Computed values

| Formula | Symmetry | System | Method | Remark | Result | expt. |
|---|---|---|---|---|---|---|
| GeCSi2O8 | C2 | - | revPBE | - | harmonic mean of the directional hole effective masses 2.945 m0 | - |
| B4 MgO | - | - | DFT (PBEsol) | - | harmonic mean of the directional hole effective masses 0.972 m0; Hill-averaged shear modulus GH 41.07 GPa; polycrystalline Young's modulus (Hill) 110.0 GPa; single-crystal elastic constant C11 195.3 GPa; single-crystal elastic constant C12 104.2 GPa | MgO (Fm-3m): Young's modulus = 310 GPa (ceramic, typical value); MgO (cubic, Fm-3m): shear modulus = 128 GPa (polycrystal, 293 K) |
| Al3As2Sb | P3m1, #156 | -1% biaxial strain in the (0001) plane | DFT (PBEsol) | - | harmonic mean of the directional hole effective masses 0.271 m0; total energy per atom referenced to zero strain 2.294 meV per atom; direction-averaged in-plane stress σip (positive for tension) -1.455 GPa | - |
| MgLaYO4 | I4mm | on the lattice of MgLaScO4 | r2SCAN meta-GGA | - | harmonic mean of the directional hole effective masses 2.221 m0 | - |
| Pb2SnZr3O9 | P-3m1, #164 | - | DFT (PBE) | - | harmonic mean of the directional hole effective masses 0.503 m0 | - |
| Ge4SSe2Te | Pm, #6 | +2% biaxial strain in the (001) plane | r2SCAN meta-GGA | - | harmonic mean of the directional hole effective masses 0.743 m0 | - |
| MgCd2Zn3O6 | P3m1, #156 | +1% biaxial strain in the (0001) plane | PBE+D3(BJ) | doubtful: the gap is so narrow that the bands may be inverted | harmonic mean of the directional hole effective masses 0.494 m0 | - |
| HfSn3O8 | C222, #21 | - | mBJ | doubtful | harmonic mean of the directional hole effective masses 3.572 m0 | - |
| LiInO2 | I41/amd | - | RPBE | - | harmonic mean of the directional hole effective masses 1.797 m0 | - |
| KLaZr2O6 | Amm2 | - | WC | - | harmonic mean of the directional hole effective masses 1.367 m0 | - |
| Sn3ZnO4 | Cm, #8 | - | DFT-LDA | doubtful | harmonic mean of the directional hole effective masses 3.756 m0 | - |
| β-Zn2V2O7 | C2/m, #12 | +3% biaxial strain in the (010) plane | AM05+U | - | harmonic mean of the directional hole effective masses 1.675 m0 | - |
| W3MoSe4Te4 | Pmm2, #25 | - | r2SCAN meta-GGA | - | harmonic mean of the directional hole effective masses 1.114 m0 | - |
| MgZnSc4O8 | F-43m | on the lattice of MgZnIn4O8 | r2SCAN meta-GGA | - | harmonic mean of the directional hole effective masses 1.134 m0 | - |
| ordered Hf0.25Ti0.75O2 | Immm, #71 | +1.2% biaxial strain in the (001) plane | r2SCAN meta-GGA | - | harmonic mean of the directional hole effective masses 2.147 m0; total energy per atom referenced to zero strain 5.779 meV per atom; direction-averaged in-plane stress σip (positive for tension) 7.254 GPa | - |
| NiF2 | P42/mnm | on the lattice of MnF2 | DFT-LDA | doubtful | harmonic mean of the directional hole effective masses 7.353 m0 | - |
| La2ScYO6 | P4/mmm | - | DFT (PBE) | doubtful | harmonic mean of the directional hole effective masses 0.688 m0 | - |
| Zr3N2O3 | Cmc21, #36 | - | AM05 | doubtful | harmonic mean of the directional hole effective masses 1.756 m0 | - |
| In2O3 | Pbcn, #60 | +1.5% biaxial strain in the (001) plane | DFT-LDA | doubtful | harmonic mean of the directional hole effective masses 2.441 m0 | - |
| AlF3 | Pm-3m, #221 | +2% biaxial strain in the (001) plane, other dimensions held | r2SCAN meta-GGA | doubtful | harmonic mean of the directional hole effective masses 2.344 m0 | - |
| NaAuRe2O8 | I-4, #82 | at 6 GPa | r2SCAN meta-GGA | doubtful | harmonic mean of the directional hole effective masses 4.180 m0 | - |
| Pb4ZrO6 | R-3c | - | DFT (PBE) | - | harmonic mean of the directional hole effective masses 0.852 m0 | - |
| Ga4TeSe2S | P3m1, #156 | - | r2SCAN+D3(BJ) | - | harmonic mean of the directional hole effective masses 0.281 m0 | - |
| KLaTi2O6 | Amm2, #38 | +1.12% shear strain between [100] and [001] | DFT (PBE) | doubtful | harmonic mean of the directional hole effective masses 1.287 m0 | - |